First-principles data

We ran DFT (r2SCAN) on the polar Pca2₁ phase of Hf0.5Zr0.5O2 with 6.25 cat.% Er and compensating vacancies on 1.56% of O sites ((001) film, +2% biaxial strain, Hf15Zr15Er2O63 SQS cell, homogeneous polarization switching with polar and spacer layers interchanged) (remark: not checked against measurements) and found that its energy of the switched state relative to the initial state, with the dopant sites unchanged is 6.7 meV per formula unit and its c-axis spontaneous polarization, half the polarization change on switching is 38.7 μC/cm².